| Crystal | Space group | Method | Remark | Result |
|---|---|---|---|---|
| CuO2Tm | P6_3/mmc | DFT-HSE06 | 4f levels left out | computed smallest direct gap 4.11 eV; bandgap calculated with spin–orbit coupling (SOC) 3.96 eV |
| Ca9Zn(AsO4)6(O2) | P1 | DFT-HSE06 | - | computed band gap 4.22 eV |
| Pb4HfTi3O16 | P2/c | r2SCAN+rVV10 | - | ΔE_f -2.24 eV/atom |
| Zn3Sc3N5 | P63/mmc | DFT-r2SCAN | - | ΔE_f -1.20 eV/atom |
| CdMg11O24Zn12(1 0 -1) surface | Pm | r2SCAN+rVV10 | about 0.6 eV less on a face of like energy | depth of the valence band maximum below the vacuum level in semilocal DFT 6.68 eV; E_vac − E_CBM (semilocal DFT) 4.30 eV |
| N2PtZr2 | P-3m1 | DFT-r2SCAN | - | density 8.89 g/cm³; energy relative to the most stable decomposition products 280 meV per atom; cohesive energy of the solid 6.71 eV/atom; Fermi-level density of states 0.07 per eV per atom |
| Cs3N8O8Sc8Zr4 | Cm | r2SCAN+rVV10 | - | magnetic moment 0.00 μB/atom |
| FHMg9O11Zn2(0 0 1) surface | P2/m | r2SCAN+rVV10 | - | E_vac − E_CBM (semilocal DFT) 1.02 eV; depth of the valence band maximum below the vacuum level in semilocal DFT 5.26 eV |